Relaxed structures from a DFT study of interstitial O near the interface of amorphous HfO2 on amorphous InGa3Zn2O8

They can include metastable forms and reference structures, such as a clean host or a free molecule. Learned potentials proposed many of the starting structures, and made any amorphous part.

A periodic cell (Ga30Hf40In10O161Zn20, charge +1, net moment 1 μB), relaxed in HSE06:
261
Lattice="11 0 0 0 11 0 0 0 25.96" pbc="T T T"
O 6.195 8.437 0.04
Ga 0.885 4.856 0.151
O 0.644 1.338 0.4
Ga 1.795 9.409 0.553
O 4.22 10.966 0.639
Zn 4.517 1.879 0.767
O 4.471 5.846 0.815
O 10.283 5.886 0.916
O 0.391 8.207 0.865
O 3.393 8.476 0.925
In 9.79 2.446 1.131
O 7.835 9.836 1.26
Zn 7.465 0.644 1.679
O 1.794 5.543 1.655
O 7.218 5.887 1.696
Zn 7.096 7.984 1.772
In 9.89 9.735 1.818
O 1.101 10.401 1.982
O 5.77 2.938 2.135
Ga 4.492 9.77 2.075
Ga 1.401 1.297 2.153
O 3.148 2.029 2.182
Zn 5.622 5 2.243
Ga 0.471 6.806 2.237
O 0.624 3.027 2.405
O 9.037 7.745 2.406
O 9.438 0.81 2.49
O 6.898 2.411 2.474
In 3.382 6.826 2.524
O 9.09 3.816 2.611
Ga 8.919 5.693 2.557
Zn 2.579 3.852 2.724
O 5.799 0.055 2.908
O 5.205 8.077 2.882
O 1.671 7.89 3.128
O 4.116 4.95 3.438
O 3.381 10.152 3.503
O 10.614 5.861 3.582
Zn 4.021 0.997 3.7
Ga 0.089 4.093 3.847
Ga 1.539 9.668 3.763
O 10.344 9.601 3.978
O 1.199 0.775 4.116
Zn 8.181 2.993 4.133
O 8.179 6.063 4.331
Ga 6.758 10.712 4.427
In 10.134 0.671 4.543
In 9.074 7.954 4.534
O 1.807 4.205 4.611
Ga 5.479 7.974 4.724
O 7.126 8.947 4.653
O 3.347 6.882 4.926
O 8.077 0.969 4.979
O 10.106 3.009 5.026
O 6.653 3.629 5.071
Ga 3.33 5.058 5.218
O 3.722 1.989 5.258
Ga 7.169 5.269 5.6
O 1.614 9.332 5.613
O 5.856 6.509 5.713
O 5.872 0.258 5.935
In 1.943 1.309 6.035
Zn 5.109 2.951 6.136
Ga 2.739 8.04 6.163
O 4.557 8.728 6.311
O 9.727 7.926 6.488
O 10.821 0.34 6.584
Zn 0.038 9.318 6.746
Ga 7.429 1.067 6.801
Ga 10.427 3.428 6.815
O 4.065 4.534 6.837
Ga 4.736 10.412 7.086
O 1.042 2.683 7.3
O 7.924 5.216 7.298
O 10.522 5.17 7.296
O 3.032 0.044 7.393
Zn 5.624 7.274 7.432
O 6.322 2.329 7.559
O 9.092 2.344 7.593
Ga 9.104 6.639 7.648
O 2.015 7.464 7.742
O 8.323 10.758 7.791
Ga 9.913 0.665 8.215
O 7.386 7.667 8.22
Zn 0.898 5.919 8.308
O 5.797 10.43 8.56
In 7.673 3.618 8.689
O 0.41 9.827 8.689
Ga 4.187 4.677 8.777
O 4.524 6.675 8.892
Ga 7.438 9.426 8.857
Ga 2.207 10.364 8.907
Zn 1.756 2.678 9.025
O 3.753 2.881 9.149
Zn 5.456 1.553 9.176
O 10.187 6.911 9.232
Ga 2.838 7.407 9.468
O 5.989 4.647 9.552
O 2.36 5.472 9.6
O 3.458 9.196 9.578
O 1.938 0.802 9.97
O 9.896 1.004 10.043
Ga 10.717 8.709 10.036
O 7.162 2.065 10.092
O 8.934 9.333 10.129
In 6.301 6.646 10.194
O 8.845 4.174 10.449
O 6.403 8.848 10.467
O 1.336 7.84 10.614
Ga 9.536 5.877 10.697
Ga 4.847 9.891 10.698
O 4.814 0.706 10.758
O 1.099 3.165 10.758
Ga 8.294 0.947 11.013
Zn 0.479 0.46 11.145
In 3.31 2.004 11.202
O 8.122 6.872 11.163
Ga 1.83 4.814 11.413
Zn 7.245 3.483 11.579
O 3.522 4.023 11.69
O 10.958 5.335 11.701
Ga 7.929 8.822 11.674
O 5.075 6.671 11.872
O 0.083 9.606 11.851
In 10.28 3.148 12.042
O 7.669 10.698 12.201
O 4.508 9.37 12.4
O 8.369 2.105 12.5
Ga 4.718 5.054 12.531
Ga 1.13 8.037 12.502
O 10.998 1.297 12.833
O 2.097 6.322 12.822
O 2.819 0.959 12.921
O 6.212 4.11 12.984
Zn 5.685 8.053 13.192
O 1.276 3.73 13.338
O 10.585 7.413 13.415
O 7.588 8.255 13.36
Zn 10.384 10.418 13.468
Zn 3.438 10.226 13.634
O 9.704 4.196 13.818
Hf 0.242 5.524 13.877
Hf 7.415 0.798 14.09
Hf 1.579 1.957 14.103
O 2.103 8.614 14.06
O 4.288 5.236 14.373
Zn 8.917 7.48 14.519
O 5.736 2.016 14.72
Hf 3.174 6.919 14.707
O 8.919 10.672 14.725
O 4.918 7.928 14.97
Hf 5.719 4.005 15.052
O 0.516 10.76 15.064
O 8.486 2.123 15.335
O 6.122 10.607 15.267
O 1.656 5.676 15.365
O 3.049 2.448 15.502
O 3.284 10.583 15.53
O 7.315 5.038 15.607
O 10.075 5.934 15.624
O 0.433 2.156 15.771
Hf 9.125 4.08 15.812
Hf 9.947 0.831 16.102
Hf 4.607 0.966 16.114
O 7.958 7.873 16.152
Hf 1.567 9.44 16.154
Hf 6.168 8.844 16.416
O 2.708 7.667 16.596
O 10.996 8.089 16.717
O 5.406 3.941 17.043
O 10.955 4.091 17.057
Hf 0.674 6.179 17.077
Hf 1.834 2.964 17.158
O 10.101 10.365 17.5
O 5.956 1.196 17.611
O 5.488 7.176 17.553
O 8.442 4.259 17.732
Hf 9.134 8.472 17.738
Hf 6.846 5.605 17.803
O 3.502 1.846 17.887
O 9.536 1.819 17.881
O 4.938 9.704 17.9
O 7.485 9.67 17.891
O 2.153 10.059 17.903
O 2.174 4.806 18.009
Hf 3.687 8.066 18.422
O 1.059 1.75 18.574
O 8.242 6.824 18.686
Hf 5.283 2.817 18.796
Hf 10.056 3.63 18.903
O 10.756 5.737 18.916
O 1.661 7.488 18.986
Hf 10.079 0.406 19.244
Hf 6.405 10.909 19.191
Hf 2.678 0.468 19.31
O 6.085 4.74 19.43
O 10.133 8.401 19.544
O 3.84 6.429 19.657
O 6.913 2.079 19.808
Hf 1.782 5.598 19.911
O 4.634 0.912 19.987
O 3.279 9.395 20.081
O 8.36 10.783 20.096
O 0.778 10.761 20.179
O 0.74 3.873 20.323
O 8.873 4.505 20.301
O 4.194 3.413 20.428
Hf 9.461 6.484 20.443
O 9.876 2.058 20.454
Hf 0.964 8.744 20.492
O 6.137 9.709 20.89
O 2.379 1.558 21.142
Hf 4.743 5.303 21.146
Hf 7.597 3.243 21.283
O 0.408 6.765 21.272
O 8.054 7.652 21.334
Hf 0.579 2.256 21.51
O 2.669 5.572 21.734
Hf 4.381 9.012 21.844
Hf 8.087 9.609 21.767
O 10.252 9.438 21.913
Hf 4.23 1.97 21.971
O 6.626 4.886 21.993
O 5.285 7.145 22.007
O 2.29 8.412 22.115
O 6.23 2.129 22.527
O 9.119 5.71 22.542
O 4.264 10.932 22.517
O 8.706 2.759 22.923
O 4.228 3.93 22.888
Hf 7.211 6.66 22.947
Hf 1.64 6.751 23.049
O 0.507 3.433 23.121
O 0.42 0.923 23.233
O 7.086 8.716 23.423
O 8.633 10.736 23.447
Hf 10.655 10.131 23.7
Hf 9.701 4.298 23.82
O 3.189 1.679 24.047
O 0.377 8.201 23.96
O 4.226 8.879 23.999
Hf 7.124 2.19 24.41
O 3.087 6.318 24.417
O 0.302 5.777 24.484
O 5.76 5.952 24.509
Hf 3.926 10.808 24.527
O 6.109 0.295 24.745
Hf 1.284 2.142 24.668
Hf 4.144 4.479 24.73
O 8.386 6.784 24.776
O 1.911 10.313 24.943
O 8.027 3.979 24.977
Hf 7.495 9.856 25.068
Hf 10.188 7.357 25.345
O 5.431 3.007 25.413
Hf 4.58 7.446 25.389
O 9.597 9.415 25.402
O 10.686 3.497 25.532
O 2.35 3.798 25.478
Zn 7.243 5.509 25.788
O 8.238 1.398 25.952

A periodic cell (Ga30Hf40In10O161Zn20), relaxed in HSE06:
261
Lattice="11 0 0 0 11 0 0 0 25.96" pbc="T T T"
O 6.294 8.37 0.005
Ga 0.875 4.827 0.152
O 1.313 1.286 0.396
Ga 1.787 9.337 0.555
O 4.278 10.991 0.649
O 4.496 5.75 0.732
O 0.578 7.974 0.771
O 10.256 5.805 0.933
O 3.445 8.463 0.908
Zn 4.731 1.89 0.992
In 9.608 2.437 1.05
O 7.663 9.931 1.353
Zn 7.226 0.817 1.743
O 1.814 5.441 1.668
O 7.17 5.854 1.711
Zn 7.068 7.952 1.788
In 9.742 9.829 1.831
O 0.962 10.337 1.95
O 6.191 2.613 2.148
Zn 5.686 4.579 2.086
Ga 4.459 9.772 2.085
Ga 0.487 6.724 2.24
Ga 1.465 1.246 2.319
O 3.185 2.031 2.277
O 9.049 7.766 2.347
O 0.511 2.886 2.37
In 3.448 6.757 2.431
O 9.29 0.866 2.481
Ga 8.885 5.6 2.529
O 8.871 3.713 2.553
Zn 2.631 3.845 2.686
O 5.18 8.076 2.875
O 5.737 0.029 3.017
O 1.688 7.81 3.129
O 4.216 4.921 3.377
O 3.266 10.188 3.428
O 10.588 5.729 3.528
Zn 7.521 2.863 3.624
Ga 1.457 9.598 3.734
Zn 4.08 0.989 3.769
Ga 0.13 3.995 3.839
O 10.266 9.638 3.989
O 1.147 0.709 4.141
O 8.182 6.037 4.297
In 10.049 0.779 4.512
O 1.87 4.215 4.528
In 9.036 7.944 4.493
Ga 6.733 10.612 4.484
Ga 5.414 7.85 4.714
O 7.077 8.85 4.681
O 3.431 6.877 4.895
O 7.995 0.936 4.956
O 10.225 2.932 5.036
O 6.584 3.558 5.102
Ga 3.411 5.036 5.153
O 3.669 1.92 5.338
Ga 7.208 5.184 5.552
O 1.581 9.261 5.584
O 5.88 6.418 5.72
O 5.847 0.201 5.982
In 1.884 1.218 6.066
Ga 2.737 8.002 6.144
Zn 5.043 2.914 6.19
O 4.55 8.672 6.334
O 9.713 7.887 6.45
O 10.783 0.311 6.573
Zn 10.995 9.306 6.704
Ga 7.413 1.079 6.772
Ga 10.428 3.393 6.799
O 4.028 4.525 6.833
Ga 4.718 10.35 7.122
O 1.025 2.629 7.329
O 10.529 5.135 7.29
O 7.934 5.176 7.271
Zn 5.647 7.215 7.418
O 3.002 10.959 7.401
O 6.3 2.308 7.576
O 9.07 2.322 7.574
Ga 9.11 6.601 7.618
O 2.027 7.42 7.727
O 8.284 10.753 7.795
Ga 9.886 0.648 8.201
O 7.39 7.637 8.228
Zn 0.906 5.887 8.29
O 5.761 10.38 8.612
In 7.672 3.599 8.679
O 0.397 9.79 8.672
Ga 4.187 4.665 8.772
O 4.53 6.651 8.891
Ga 7.432 9.401 8.858
Ga 2.185 10.318 8.927
Zn 1.762 2.654 9.03
Zn 5.457 1.531 9.188
O 3.756 2.87 9.152
O 10.183 6.886 9.21
O 5.996 4.633 9.55
Ga 2.838 7.379 9.459
O 2.36 5.454 9.601
O 3.446 9.163 9.605
O 1.942 0.773 9.975
O 9.889 0.987 10.031
Ga 10.709 8.682 10.02
O 7.164 2.052 10.095
O 8.934 9.311 10.127
In 6.308 6.632 10.194
O 8.851 4.155 10.441
O 6.416 8.823 10.482
O 1.323 7.822 10.604
Ga 9.54 5.861 10.679
Ga 4.859 9.878 10.684
O 4.815 0.698 10.773
O 1.11 3.144 10.764
Ga 8.296 0.936 11.014
Zn 0.47 0.452 11.137
In 3.306 1.994 11.207
O 8.131 6.849 11.169
Ga 1.832 4.801 11.411
Zn 7.241 3.475 11.57
O 3.523 4.016 11.692
O 10.966 5.325 11.685
Ga 7.942 8.803 11.68
O 0.085 9.605 11.847
O 5.082 6.67 11.874
In 10.279 3.144 12.037
O 7.683 10.685 12.206
O 4.531 9.376 12.4
O 8.365 2.099 12.498
Ga 4.713 5.055 12.53
Ga 1.132 8.04 12.492
O 10.995 1.296 12.824
O 2.102 6.324 12.815
O 2.82 0.957 12.93
O 6.204 4.101 12.973
Zn 5.694 8.053 13.201
O 1.272 3.727 13.337
O 10.588 7.417 13.399
O 7.599 8.241 13.367
Zn 10.389 10.418 13.467
Zn 3.459 10.229 13.633
O 9.7 4.209 13.797
Hf 0.245 5.531 13.861
Hf 7.415 0.799 14.091
Hf 1.573 1.951 14.108
O 2.107 8.623 14.051
O 4.287 5.247 14.371
Zn 8.916 7.469 14.54
O 5.734 2.019 14.72
Hf 3.174 6.933 14.708
O 8.928 10.685 14.727
Hf 5.718 4.012 15.046
O 4.915 7.944 14.977
O 0.53 10.792 15.058
O 8.479 2.137 15.326
O 6.129 10.616 15.279
O 1.649 5.691 15.353
O 3.04 2.456 15.503
O 3.299 10.59 15.528
O 7.307 5.06 15.572
O 10.063 5.959 15.598
O 0.421 2.185 15.766
Hf 9.114 4.101 15.787
Hf 9.945 0.854 16.102
Hf 4.609 0.984 16.125
O 7.949 7.901 16.167
Hf 1.57 9.459 16.151
Hf 6.159 8.863 16.445
O 2.692 7.678 16.597
O 10.986 8.117 16.709
O 5.409 3.942 17.031
O 10.945 4.123 17.036
Hf 0.668 6.208 17.066
Hf 1.827 2.997 17.156
O 10.094 10.39 17.498
O 5.949 1.196 17.628
O 5.468 7.187 17.552
O 8.426 4.284 17.692
Hf 6.832 5.629 17.803
Hf 9.127 8.497 17.756
O 9.516 1.838 17.874
O 3.497 1.878 17.889
O 4.934 9.71 17.931
O 7.48 9.69 17.925
O 2.162 10.086 17.887
O 2.162 4.849 17.997
Hf 3.663 8.094 18.439
O 1.042 1.78 18.553
O 8.223 6.85 18.686
Hf 5.283 2.834 18.803
Hf 10.034 3.658 18.875
O 10.734 5.784 18.888
O 1.644 7.537 19.001
Hf 10.06 0.424 19.246
Hf 6.41 10.932 19.247
Hf 2.675 0.495 19.308
O 6.062 4.773 19.414
O 10.118 8.45 19.563
O 3.82 6.464 19.675
O 6.913 2.096 19.811
Hf 1.766 5.648 19.91
O 4.63 0.926 19.988
O 3.259 9.425 20.096
O 8.367 10.809 20.141
O 8.829 4.522 20.233
O 0.77 10.794 20.152
O 0.713 3.921 20.271
O 9.844 2.095 20.443
O 4.196 3.442 20.424
Hf 9.451 6.492 20.434
Hf 0.941 8.788 20.54
O 6.159 9.751 20.967
O 2.37 1.63 21.077
Hf 4.726 5.322 21.168
Hf 7.605 3.267 21.294
O 0.394 6.793 21.267
O 8.082 7.695 21.336
Hf 0.558 2.304 21.461
O 2.639 5.589 21.738
Hf 8.16 9.637 21.845
Hf 4.379 9.044 21.856
Hf 4.201 1.998 21.98
O 6.619 4.902 21.977
O 5.305 7.176 22.013
O 10.295 9.512 21.968
O 2.277 8.431 22.151
O 9.115 5.664 22.438
O 6.208 2.139 22.502
O 4.197 10.951 22.506
O 4.232 3.971 22.881
Hf 7.24 6.67 22.928
O 8.638 2.838 22.98
O 0.491 0.913 23.093
O 0.405 3.483 23.071
Hf 1.616 6.765 23.067
O 7.27 8.686 23.521
O 8.704 10.764 23.546
Hf 10.713 10.183 23.812
Hf 9.616 4.4 23.91
O 0.269 8.184 23.948
O 3.137 1.702 23.951
O 4.312 8.926 24.003
Hf 7.058 2.18 24.408
O 3.108 6.375 24.389
Hf 1.224 2.2 24.533
O 0.301 5.767 24.502
O 5.8 5.956 24.472
Hf 3.89 10.855 24.535
O 6.042 0.29 24.648
O 8.509 6.431 24.698
Hf 4.128 4.492 24.75
O 1.918 10.168 24.899
O 8.069 3.837 25.184
Hf 7.488 9.963 25.166
Hf 4.637 7.459 25.348
O 5.389 3 25.396
O 2.319 3.837 25.383
Hf 10.171 7.343 25.393
O 10.719 3.43 25.553
O 9.568 9.352 25.554
O 0.012 0.883 25.836
Zn 7.194 5.436 25.81
O 8.104 1.218 25.911

A periodic cell (Ga30Hf40In10O161Zn20), relaxed in HSE06:
261
Lattice="11 0 0 0 11 0 0 0 25.96" pbc="T T T"
O 6.318 8.398 0.047
Ga 0.845 4.772 0.222
O 1.154 1.238 0.369
Ga 1.794 9.289 0.55
O 4.341 10.99 0.648
O 4.489 5.738 0.716
O 0.611 7.901 0.739
O 3.463 8.45 0.905
Zn 4.489 1.971 0.962
In 9.449 2.475 0.975
O 10.216 5.765 0.96
O 7.683 10.043 1.427
Zn 6.821 0.81 1.559
O 1.813 5.475 1.671
O 7.155 5.844 1.707
Zn 7.08 7.963 1.823
In 9.765 9.861 1.84
O 1.001 10.249 1.946
O 6.049 2.611 2.127
Zn 5.642 4.597 2.068
Ga 4.438 9.744 2.093
O 3.005 1.958 2.237
Ga 0.465 6.717 2.248
Ga 1.11 1.279 2.297
O 9.044 7.793 2.319
O 9.976 0.945 2.37
O 0.586 3.118 2.358
In 3.422 6.745 2.433
O 8.764 3.656 2.546
Ga 8.856 5.55 2.533
Zn 2.573 3.8 2.726
O 5.187 8.045 2.857
O 5.657 0.027 3.021
O 1.661 7.787 3.152
O 4.177 4.903 3.373
O 10.539 5.757 3.549
O 3.294 10.088 3.492
Zn 7.392 2.823 3.601
Zn 3.907 0.965 3.714
Ga 1.477 9.59 3.728
Ga 0.155 4.059 3.901
O 10.196 9.66 4.011
O 1.164 0.7 4.149
O 8.138 6.038 4.275
Ga 6.71 10.611 4.439
In 10.065 0.781 4.539
In 9.015 7.939 4.474
O 1.869 4.263 4.614
Ga 5.39 7.848 4.706
O 7.053 8.851 4.654
O 7.982 0.967 4.835
O 3.45 6.904 4.89
O 10.243 2.943 5.039
O 6.548 3.559 5.106
Ga 3.431 5.063 5.169
O 3.659 1.894 5.327
Ga 7.187 5.181 5.547
O 1.554 9.258 5.584
O 5.869 6.424 5.724
O 5.882 0.205 5.968
In 1.876 1.22 6.076
Ga 2.735 8.023 6.141
Zn 5.015 2.896 6.187
O 4.549 8.686 6.339
O 9.694 7.877 6.436
O 10.778 0.311 6.577
Ga 7.429 1.104 6.723
Zn 10.968 9.3 6.695
Ga 10.425 3.393 6.804
O 4.039 4.527 6.843
Ga 4.73 10.371 7.101
O 10.52 5.132 7.3
O 7.927 5.173 7.261
O 1.006 2.613 7.35
Zn 5.636 7.229 7.417
O 3.007 10.961 7.4
O 9.047 2.314 7.542
O 6.297 2.304 7.562
Ga 9.097 6.602 7.614
O 2.034 7.418 7.722
O 8.282 10.757 7.754
Ga 9.876 0.647 8.198
O 7.384 7.641 8.225
Zn 0.905 5.893 8.281
O 5.76 10.387 8.602
In 7.659 3.6 8.669
O 0.398 9.792 8.665
Ga 4.19 4.666 8.776
Ga 7.427 9.412 8.84
O 4.53 6.653 8.896
Ga 2.186 10.319 8.924
Zn 1.765 2.656 9.04
Zn 5.467 1.513 9.176
O 3.758 2.869 9.154
O 10.178 6.894 9.203
Ga 2.836 7.38 9.457
O 5.996 4.635 9.559
O 2.355 5.456 9.6
O 3.442 9.164 9.612
O 1.946 0.772 9.979
O 9.886 0.995 10.023
Ga 10.704 8.687 10.012
O 7.163 2.054 10.087
O 8.928 9.327 10.111
In 6.308 6.64 10.192
O 8.846 4.16 10.43
O 6.413 8.83 10.475
O 1.317 7.824 10.6
Ga 9.539 5.864 10.67
Ga 4.855 9.877 10.688
O 4.823 0.696 10.773
O 1.104 3.147 10.77
Ga 8.294 0.941 11.011
Zn 0.468 0.458 11.133
In 3.317 1.994 11.205
O 8.135 6.859 11.161
Ga 1.829 4.805 11.409
Zn 7.237 3.481 11.562
O 3.521 4.019 11.691
O 10.96 5.33 11.684
Ga 7.939 8.811 11.668
O 0.078 9.609 11.84
O 5.088 6.672 11.878
In 10.277 3.148 12.037
O 7.684 10.691 12.203
O 4.532 9.377 12.406
O 8.365 2.105 12.493
Ga 4.714 5.056 12.527
Ga 1.129 8.046 12.487
O -0.001 1.3 12.826
O 2.098 6.329 12.813
O 2.829 0.965 12.933
O 6.199 4.095 12.975
Zn 5.697 8.055 13.206
O 1.271 3.736 13.34
O 10.589 7.426 13.402
O 7.601 8.249 13.358
Zn 10.388 10.42 13.465
Zn 3.458 10.234 13.635
O 9.697 4.213 13.795
Hf 0.24 5.539 13.859
O 2.107 8.627 14.049
Hf 7.415 0.8 14.09
Hf 1.58 1.962 14.106
O 4.282 5.249 14.368
Zn 8.917 7.485 14.536
O 5.736 2.019 14.723
Hf 3.172 6.935 14.706
O 8.925 10.687 14.725
Hf 5.706 4.011 15.048
O 4.914 7.945 14.98
O 0.521 10.779 15.06
O 8.485 2.139 15.323
O 6.129 10.616 15.285
O 1.645 5.696 15.351
O 3.048 2.467 15.503
O 3.297 10.594 15.531
O 7.295 5.061 15.573
O 10.058 5.963 15.598
O 0.435 2.171 15.771
Hf 9.104 4.109 15.781
Hf 9.945 0.852 16.102
Hf 4.61 0.986 16.127
Hf 1.569 9.456 16.15
O 7.948 7.912 16.163
Hf 6.154 8.861 16.452
O 2.691 7.675 16.599
O 10.985 8.117 16.714
O 5.405 3.933 17.037
O 10.94 4.12 17.029
Hf 0.664 6.206 17.065
Hf 1.827 2.996 17.158
O 10.082 10.387 17.5
O 5.942 1.186 17.636
O 5.464 7.179 17.554
O 8.421 4.28 17.689
Hf 6.824 5.62 17.81
Hf 9.124 8.493 17.758
O 9.512 1.834 17.875
O 3.492 1.873 17.891
O 4.93 9.699 17.945
O 7.474 9.683 17.939
O 2.159 10.083 17.886
O 2.155 4.85 18
Hf 3.656 8.087 18.443
O 1.037 1.787 18.56
O 8.217 6.845 18.685
Hf 5.278 2.825 18.809
Hf 10.03 3.655 18.869
O 10.729 5.782 18.886
O 1.639 7.537 19.009
Hf 10.049 0.419 19.247
Hf 2.669 0.49 19.306
Hf 6.404 10.923 19.261
O 6.061 4.761 19.423
O 10.114 8.447 19.567
O 3.816 6.458 19.683
O 6.908 2.086 19.816
Hf 1.759 5.649 19.916
O 4.623 0.919 19.993
O 3.25 9.418 20.104
O 0.763 10.792 20.147
O 8.82 4.518 20.225
O 8.364 10.803 20.157
O 0.703 3.924 20.273
O 9.829 2.093 20.445
O 4.191 3.438 20.43
Hf 9.448 6.488 20.431
Hf 0.934 8.788 20.553
O 6.159 9.746 20.987
O 2.366 1.632 21.068
Hf 4.715 5.316 21.178
Hf 7.6 3.269 21.288
O 0.388 6.79 21.272
O 8.083 7.694 21.34
Hf 0.55 2.295 21.449
O 2.627 5.588 21.748
Hf 4.376 9.035 21.857
Hf 8.178 9.632 21.863
Hf 4.182 1.991 21.983
O 6.609 4.893 21.986
O 5.309 7.17 22.016
O 10.297 9.511 21.976
O 2.268 8.425 22.168
O 9.115 5.649 22.427
O 6.185 2.135 22.494
O 4.182 10.942 22.509
O 4.21 3.967 22.889
Hf 7.247 6.659 22.924
O 0.521 0.887 23.047
O 8.596 2.848 23
O 0.376 3.464 23.07
Hf 1.6 6.758 23.084
O 7.306 8.667 23.55
O 8.725 10.761 23.576
Hf 10.736 10.183 23.837
Hf 9.606 4.399 23.923
O 3.127 1.682 23.97
O 0.247 8.169 23.959
O 4.34 8.915 24.005
Hf 7 2.181 24.394
O 3.114 6.388 24.393
Hf 1.2 2.179 24.517
O 0.296 5.739 24.531
O 5.814 5.956 24.477
Hf 3.897 10.838 24.536
O 6.056 0.276 24.621
O 8.518 6.36 24.692
Hf 4.085 4.506 24.756
O 1.937 10.142 24.904
Hf 7.515 9.961 25.184
O 8.079 3.782 25.25
O 5.341 2.994 25.386
O 2.3 3.807 25.405
Hf 10.161 7.317 25.413
Hf 4.67 7.457 25.354
O 10.697 3.398 25.555
O 9.554 9.32 25.586
O 10.927 0.822 25.666
Zn 7.19 5.407 25.816
O 8.01 1.212 25.95
